First-principles data

According to r²SCAN, amorphous Ni45P23Si18Cu14 (remark: a learned potential made the glass) has a Kubo-Greenwood resistivity at 300 K of 183 μΩ cm.
According to r²SCAN, amorphous W57Ti35Zn8 (remark: a learned potential made the glass; some cells are partly ordered) has a Kubo-Greenwood resistivity at 300 K of 155 μΩ cm.
At the r²SCAN level, amorphous Ca0.7Mg0.3 (remark: a learned potential made the glass) shows a Kubo-Greenwood resistivity at 300 K of 61.7 μΩ cm.
According to r²SCAN, amorphous Zr41Ca27Hf23Cu9 (remark: a learned potential made the glass; the alloy has partly unmixed) has a Kubo-Greenwood resistivity at 300 K of 203 μΩ cm.